First-principles data

At the r²SCAN level, the (001) surface of Hf2ZrNi [No. 62] (8.6 Å film) shows an electron work function of 3.69 eV.